First-principles data

crystal; symmetry; system; functional; remark; activation energy for diffusion with a frozen-in vacancy concentration [eV]
RuAl; Pm-3m; Ni migration by the vacancy mechanism, on Al's site, paired with a vacancy of Al; r²SCAN; "this method missed its lab check; a lower, disordered structure isn't counted; an upper bound; the vacancy wasn't relaxed in its final electronic state"; 3.28